Simulation summary

compound	symmetry	case	method	remark	result
zincblende GaAs	F-43m, #216	Ag(Ga), total magnetization (μB): 1 for q = -1, 0 for q = -2	DD-r²SCAN + one-dimensional multiphonon theory with HSE06 coupling	from an extrapolated curve; other routes probably dominate; such values missed their lab check badly, and real capture can be far faster	direct multiphonon capture cross-section at 300 K (hole capture at charge -2) 6.9e-22 cm²
rutile TiO2	P42/mnm	Al on Ti's site, net spin 2 μB at charge +1 and 1 μB at charge 0	DD-r²SCAN + one-dimensional multiphonon theory with HSE06 coupling	the carrier changes its orbital on the way; depends on the cell's size; from an extrapolated curve; other routes probably dominate; such values missed their lab check badly, and real capture can be far faster	direct multiphonon capture cross-section at 300 K (electron capture at charge +1) 1.4e-24 cm²
rhombohedral AlLaO3	R-3c, #167	Sb(Al), total magnetization (μB): 0 for q = +2, 1 for q = +1	DD-r²SCAN + one-dimensional multiphonon theory with HSE06 coupling	one charge is never the lowest (negative U); from an extrapolated curve; other routes probably dominate; such values missed their lab check badly, and real capture can be far faster	direct multiphonon capture cross-section at 300 K (electron capture at charge +2) 5.8e-20 cm²
wurtzite GaN	P63mc	Mn on Ga's site next to S on N's site, net spin 3 μB at charge +2 and 4 μB at charge +1	DD-r²SCAN + one-dimensional multiphonon theory with HSE06 coupling	the pair isn't bound at some charges; such values missed their lab check badly, and real capture can be far faster	direct multiphonon capture cross-section at 300 K (hole capture at charge +1) 3.3e-17 cm²
hexagonal La2O3	P-3m1, #164	Ni(La), spin magnetic moments of 2 and 1 μB in charge states -1 and -2, respectively, metastable in charge state -1	HSE06 + one-dimensional multiphonon theory	it has rearranged away from the named sites; such values missed their lab check badly, and real capture can be far faster	direct multiphonon capture cross-section at 300 K (electron capture at charge -1) 1.9e-18 cm²; direct multiphonon capture cross-section at 150 K (electron capture at charge -1) 2.2e-19 cm²; direct multiphonon capture cross-section at 450 K (electron capture at charge -1) 6.5e-18 cm²; direct multiphonon capture coefficient at 300 K (electron capture at charge -1) 2.2e-11 cm³/s; activation energy of the capture cross-section near 300 K (electron capture at charge -1) 0.08 eV
zircon-type ZrSiO4	-	H(i), spin magnetic moments of 1 and 0 μB in charge states 0 and -1, respectively, metastable in charge state 0	HSE06 + one-dimensional multiphonon theory	one charge is never the lowest (negative U); one vibration describes it poorly; other routes probably dominate; such values missed their lab check badly, and real capture can be far faster	direct multiphonon capture cross-section at 300 K (hole capture at charge -1) 2.6e-17 cm²; direct multiphonon capture cross-section at 150 K (hole capture at charge -1) 2.4e-17 cm²; direct multiphonon capture cross-section at 450 K (hole capture at charge -1) 5e-17 cm²; direct multiphonon capture coefficient at 300 K (hole capture at charge -1) 1.6e-10 cm³/s; activation energy of the capture cross-section near 300 K (hole capture at charge -1) 0.03 eV
alpha-Al2O3	R-3c	Ni on Al's site, net spin 0 μB at charge +1 and 1 μB at charge 0	HSE06 + one-dimensional multiphonon theory	other routes probably dominate; such values missed their lab check badly, and real capture can be far faster	direct multiphonon capture cross-section at 300 K (hole capture at charge 0) 9.4e-18 cm²; direct multiphonon capture cross-section at 150 K (hole capture at charge 0) 1.3e-17 cm²; direct multiphonon capture cross-section at 450 K (hole capture at charge 0) 8e-18 cm²; direct multiphonon capture coefficient at 300 K (hole capture at charge 0) 7.5e-11 cm³/s; activation energy of the capture cross-section near 300 K (hole capture at charge 0) -0.01 eV
InGaZnO4	P2/m	N on O's site next to Zn on Ga's site, with its cations ordered, on the O site with 2 Ga + 2 Zn neighbours at a mean 1.99 Å, net spin 2 μB at charge +2 and 1 μB at charge +1, in a metastable form at charge +2	DD-r²SCAN + one-dimensional multiphonon theory with HSE06 coupling	one charge is never the lowest (negative U); other routes probably dominate; such values missed their lab check badly, and real capture can be far faster	direct multiphonon capture cross-section at 300 K (electron capture at charge +2) 2.2e-16 cm²
β-Ga2O3	-	v(Ga)-Hf(Ga) associate, 4-fold O-coordinated Ga site (mean distance 1.84 Å) and 4-fold O-coordinated Ga site (mean distance 1.84 Å), total magnetic moment 1 μB for q = -1 and 0 μB for q = -2, metastable configuration for q = -1	r²SCAN + one-dimensional multiphonon theory with HSE06 coupling	it has rearranged away from the named sites; one charge is never the lowest (negative U); such values missed their lab check badly, and real capture can be far faster	direct multiphonon capture cross-section at 300 K (electron capture at charge -1) 2.6e-20 cm²
monoclinic HfO2	-	H(i)-Si(Hf) associate, total magnetization (μB): 0 for q = +1, 1 for q = 0	r²SCAN + one-dimensional multiphonon theory with HSE06 coupling	one charge is never the lowest (negative U); one vibration describes it poorly; the host also self-traps holes; such values missed their lab check badly, and real capture can be far faster	direct multiphonon capture cross-section at 300 K (hole capture at charge 0) 1.3e-18 cm²
diamond cubic Si	Fd-3m, #227	Fe(i)-Al(Si) associate, total magnetization (μB): 4 for q = +1, 3 for q = 0	DD-r²SCAN + one-dimensional multiphonon theory with HSE06 coupling	from an extrapolated curve; such values missed their lab check badly, and real capture can be far faster	direct multiphonon capture cross-section at 300 K (hole capture at charge 0) 2.2e-15 cm²
HfZrO4	Pc	Sr on Hf's site, net spin 1 μB at charge +1 and 0 μB at charge 0	r²SCAN + one-dimensional multiphonon theory with HSE06 coupling	the same atoms are lower as another defect; the host also self-traps holes; from an extrapolated curve; such values missed their lab check badly, and real capture can be far faster	direct multiphonon capture cross-section at 300 K (hole capture at charge 0) 9.6e-18 cm²
α-Ge	-	C(Ge)-C(Ge) associate, spin magnetic moments of 0 and 1 μB in charge states -2 and -3, respectively, metastable in charge state -2	HISS + one-dimensional multiphonon theory with HSE06 coupling	a lower electronic state was found; the pair isn't bound at some charges; such values missed their lab check badly, and real capture can be far faster	direct multiphonon capture cross-section at 300 K (electron capture at charge -2) 1.8e-16 cm²
alpha-quartz SiO2	-	H(i)-Al(Si) associate, total magnetization (μB): 1 for q = +1, 0 for q = 0	HSE06 + one-dimensional multiphonon theory	from an extrapolated curve; such values missed their lab check badly, and real capture can be far faster	direct multiphonon capture cross-section at 300 K (hole capture at charge 0) 1.3e-16 cm²; direct multiphonon capture cross-section at 150 K (hole capture at charge 0) 3.7e-17 cm²; direct multiphonon capture cross-section at 450 K (hole capture at charge 0) 2.8e-16 cm²; direct multiphonon capture coefficient at 300 K (hole capture at charge 0) 7.6e-10 cm³/s; activation energy of the capture cross-section near 300 K (hole capture at charge 0) 0.05 eV
4H-SiC	-	O(i)-Si(C) associate, C(k) site, total magnetization 1 μ_B (q = +3) and 0 μ_B (q = +2)	HISS + one-dimensional multiphonon theory with HSE06 coupling	one charge is never the lowest (negative U); the repulsion is overstated; such values missed their lab check badly, and real capture can be far faster	direct multiphonon capture cross-section at 300 K (hole capture at charge +2) 3.2e-20 cm²
C	Fd-3m, #227	B(i), spin magnetic moments of 0 and 1 μB in charge states -1 and -2, respectively, metastable in charge state -1	r²SCAN + one-dimensional multiphonon theory with HSE06 coupling	the same atoms are lower as another defect; one charge would lose its carrier to a band; such values missed their lab check badly, and real capture can be far faster	direct multiphonon capture cross-section at 300 K (electron capture at charge -1) 6.7e-20 cm²
ZnTe	F-43m, #216	Sb(Zn), total magnetization (μB): 0 for q = +1, 1 for q = 0	r²SCAN + one-dimensional multiphonon theory with HSE06 coupling	one vibration describes it poorly; such values missed their lab check badly, and real capture can be far faster	direct multiphonon capture cross-section at 300 K (electron capture at charge +1) 3.6e-13 cm²
cubic Y2O3	Ia-3, #206	Cu(Y), Y sublattice position coordinated by 6 O atoms, mean separation 2.28 Å, total spin magnetization 1 μB (charge state +1), 2 μB (charge state 0), metastable state of the +1 defect	DD-r²SCAN + one-dimensional multiphonon theory with HSE06 coupling	may be a broken-symmetry spin state; the carrier changes its orbital on the way; the host also self-traps holes; from an extrapolated curve; such values missed their lab check badly, and real capture can be far faster	direct multiphonon capture cross-section at 300 K (hole capture at charge 0) 6.3e-15 cm²
β-Si3N4	P63/m, #176	C(N)-B(Si) associate, nitrogen site having 3 silicon neighbours, mean distance 1.73 Å, excess of spin-up over spin-down worth 1 μB at charge +1 and 0 μB at charge 0	HISS + one-dimensional multiphonon theory with HSE06 coupling	the carrier changes its orbital on the way; from an extrapolated curve; such values missed their lab check badly, and real capture can be far faster	direct multiphonon capture cross-section at 300 K (hole capture at charge 0) 7.6e-17 cm²
zincblende CdTe	-	v(Te), total magnetization (μB): 1 for q = +1, 0 for q = 0	HISS + one-dimensional multiphonon theory with HSE06 coupling	one charge is never the lowest (negative U); one vibration describes it poorly; from an extrapolated curve; such values missed their lab check badly, and real capture can be far faster	direct multiphonon capture cross-section at 300 K (hole capture at charge 0) 1.3e-14 cm²
3C-GaP	-	Cl(P), total magnetization (μB): 1 for q = +1, 0 for q = 0	r²SCAN + one-dimensional multiphonon theory with HSE06 coupling	one charge is never the lowest (negative U); one vibration describes it poorly; from an extrapolated curve; such values missed their lab check badly, and real capture can be far faster	direct multiphonon capture cross-section at 300 K (hole capture at charge 0) 7.4e-15 cm²
sinoite (Si2N2O)	-	Cu(Si), total magnetization (μB): 1 for q = -2, 0 for q = -3	HSE06 + one-dimensional multiphonon theory	the repulsion is overstated; depends on where the coupling is taken; such values missed their lab check badly, and real capture can be far faster	direct multiphonon capture cross-section at 300 K (electron capture at charge -2) 3.7e-21 cm²; direct multiphonon capture cross-section at 150 K (electron capture at charge -2) 5e-23 cm²; direct multiphonon capture cross-section at 450 K (electron capture at charge -2) 2.8e-20 cm²; direct multiphonon capture coefficient at 300 K (electron capture at charge -2) 6.3e-14 cm³/s; activation energy of the capture cross-section near 300 K (electron capture at charge -2) 0.14 eV
tetragonal TiSrO3	-	Re(Ti), total magnetization (μB): 1 for q = +2, 2 for q = +1	HISS + one-dimensional multiphonon theory with HSE06 coupling	depends on the cell's size; may include a distortion of the host itself; from an extrapolated curve; such values missed their lab check badly, and real capture can be far faster	direct multiphonon capture cross-section at 300 K (electron capture at charge +2) 5.2e-15 cm²; direct multiphonon capture cross-section at 300 K (hole capture at charge +1) 5.7e-21 cm²
cubic ZnS	-	Ge(Zn), total magnetization (μB): 0 for q = +2, 1 for q = +1	HSE06 + one-dimensional multiphonon theory	from an extrapolated curve; other routes probably dominate; such values missed their lab check badly, and real capture can be far faster	direct multiphonon capture cross-section at 300 K (electron capture at charge +2) 7.1e-16 cm²; direct multiphonon capture cross-section at 150 K (electron capture at charge +2) 1.6e-16 cm²; direct multiphonon capture cross-section at 450 K (electron capture at charge +2) 2.5e-15 cm²; direct multiphonon capture coefficient at 300 K (electron capture at charge +2) 1.9e-08 cm³/s; activation energy of the capture cross-section near 300 K (electron capture at charge +2) 0.08 eV